Cu2Pt3 in P-3m1; hybrid DFT (HSE06); density of states within about 0.2 eV of the Fermi level 0.467 states/eV per atom; shear modulus (Hill average) 73.07 GPa; Young's modulus (Hill average) 196.9 GPa; elastic constant C11 389.8 GPa; elastic constant C12 159.2 GPa; elastic constant C13 143.2 GPa
S2Se2SnW in P-3m1; rVV10; density of states within about 0.2 eV of the Fermi level 0.302 states/eV per atom; shear modulus (Hill average) 23.54 GPa; Young's modulus (Hill average) 59.39 GPa; elastic constant C11 119.3 GPa; elastic constant C12 33.05 GPa; elastic constant C13 19.29 GPa
Sb in I4/mmm; DFT (r2SCAN) (remark: doubtful: it relaxed to a cell whose proportions differ from the given one's by over 8%); density of states within about 0.2 eV of the Fermi level 0.639 states/eV per atom; mean Fermi velocity 14.52 10⁵ m/s
AgO2Pd in Pmmm, (001)-plane biaxial strain: +2%, cell clamped out of plane; rev-vdW-DF2; density of states within about 0.2 eV of the Fermi level 0.451 states/eV per atom; mean Fermi velocity 3.163 10⁵ m/s; energy relative to the unstrained cell 7.692 meV/atom; mean in-plane stress, positive in tension 4.624 GPa